[DFT-r2SCAN] yttrium iron ruthenium boride (YFeRuB2) (I-4m2): Y 4d orbital occupancy per atom = 2.0, band center ε_4d − EF of occupied Y states = -3.09 eV, Fe 3d orbital occupancy per atom = 6.6, band center ε_3d − EF of occupied Fe states = -2.95 eV, Ru 4d orbital occupancy per atom = 7.2, band center ε_4d − EF of occupied Ru states = -3.29 eV
[r²SCAN+rVV10] C6H12MnN8O2 (C2/c): N 2p orbital occupancy per atom = 3.2, mean energy of the filled nitrogen 2p states measured from the valence band edge = -5.55 eV, H 1s orbital occupancy per atom = 0.5, mean energy of the filled hydrogen 1s states measured from the valence band edge = -7.10 eV
[r²SCAN+U] VCu4Cl6F (Cm): F 2p orbital occupancy per atom = 5.7, band center ε_2p − EF of occupied F states = -6.02 eV
[r²SCAN+U] CsFe3Se2O6F6 (P-3m1): O 2p orbital occupancy per atom = 4.9, mean energy of the filled oxygen 2p states measured from the valence band edge = -2.33 eV, F 2p orbital occupancy per atom = 5.7, mean energy of the filled fluorine 2p states measured from the valence band edge = -3.49 eV
[DFT-r2SCAN] Ti3NbRh2 intermetallic (P4/mmm): Ti 3d orbital occupancy per atom = 2.8, band center ε_3d − EF of occupied Ti states = -2.15 eV, Nb 4d orbital occupancy per atom = 4.5, band center ε_4d − EF of occupied Nb states = -1.74 eV, Rh 4d orbital occupancy per atom = 8.3, band center ε_4d − EF of occupied Rh states = -3.45 eV
[DFT-r2SCAN] Ti6Co5Rh intermetallic (Immm): Ti 3d orbital occupancy per atom = 2.9, band center ε_3d − EF of occupied Ti states = -2.38 eV, Co 3d orbital occupancy per atom = 7.8, band center ε_3d − EF of occupied Co states = -2.66 eV, Rh 4d orbital occupancy per atom = 8.3, band center ε_4d − EF of occupied Rh states = -3.76 eV
[DFT-r2SCAN] Bi2WO6 (P42/mnm): O 2p orbital occupancy per atom = 4.9, mean energy of the filled oxygen 2p states measured from the valence band edge = -3.24 eV
[DFT-r2SCAN] Y2TaRu3 intermetallic (Cmmm): Y 4d orbital occupancy per atom = 2.1, band center ε_4d − EF of occupied Y states = -2.22 eV, Ta 5d orbital occupancy per atom = 3.6, band center ε_5d − EF of occupied Ta states = -2.90 eV, Ru 4d orbital occupancy per atom = 7.4, band center ε_4d − EF of occupied Ru states = -2.16 eV
[DFT-r2SCAN] CaCuIn3 (Pnma): Cu 3d orbital occupancy per atom = 9.7, band center ε_3d − EF of occupied Cu states = -3.44 eV, In 5s orbital occupancy per atom = 1.2, band center ε_5s − EF of occupied In states = -5.53 eV, In 5p orbital occupancy per atom = 2.4, band center ε_5p − EF of occupied In states = -3.00 eV
[DFT-r2SCAN] ZrSnO4 (C2/c): Zr 4d orbital occupancy per atom = 1.7, mean energy of the filled zirconium 4d states measured from the valence band edge = -3.00 eV, Sn 5s orbital occupancy per atom = 0.6, mean energy of the filled tin 5s states measured from the valence band edge = -6.21 eV, Sn 5p orbital occupancy per atom = 0.9, mean energy of the filled tin 5p states measured from the valence band edge = -3.77 eV
[DFT-r2SCAN] YTa2Pd9 intermetallic (P4/mmm): Y 4d orbital occupancy per atom = 2.0, band center ε_4d − EF of occupied Y states = -3.87 eV, Ta 5d orbital occupancy per atom = 3.7, band center ε_5d − EF of occupied Ta states = -3.95 eV, Pd 4d orbital occupancy per atom = 9.2, band center ε_4d − EF of occupied Pd states = -4.14 eV
[DFT-r2SCAN] scandium cobalt ruthenium germanide (ScCoRuGe) (F-43m): Ge 4s orbital occupancy per atom = 1.3, band center ε_4s − EF of occupied Ge states = -10.08 eV, Ge 4p orbital occupancy per atom = 3.0, band center ε_4p − EF of occupied Ge states = -4.48 eV
[DFT-r2SCAN] barium magnesium nitride (Ba9Mg4N) (I4/m): Ba 5p orbital occupancy per atom = 6.0, band center ε_5p − EF of occupied Ba states = -14.42 eV, N 2p orbital occupancy per atom = 4.8, band center ε_2p − EF of occupied N states = -1.89 eV
[DFT-r2SCAN] WCrLi4Po2O12 (P1): Cr 3d orbital occupancy per atom = 3.9, mean energy of the filled chromium 3d states measured from the valence band edge = -4.51 eV, W 5d orbital occupancy per atom = 3.1, mean energy of the filled tungsten 5d states measured from the valence band edge = -4.25 eV, Po 6p orbital occupancy per atom = 1.7, mean energy of the filled polonium 6p states measured from the valence band edge = -4.14 eV
[r²SCAN+rVV10] CaGeS2 (P21/m): Ge 4s orbital occupancy per atom = 1.9, mean energy of the filled germanium 4s states measured from the valence band edge = -6.74 eV, Ge 4p orbital occupancy per atom = 1.8, S 3p orbital occupancy per atom = 4.9, mean energy of the filled sulfur 3p states measured from the valence band edge = -3.07 eV
[DFT-r2SCAN] Hf2Co3Ga (P63/mmc): Hf 5d orbital occupancy per atom = 3.1, band center ε_5d − EF of occupied Hf states = -2.59 eV, Co 3d orbital occupancy per atom = 7.7, band center ε_3d − EF of occupied Co states = -2.60 eV, Ga 4s orbital occupancy per atom = 1.1, band center ε_4s − EF of occupied Ga states = -7.60 eV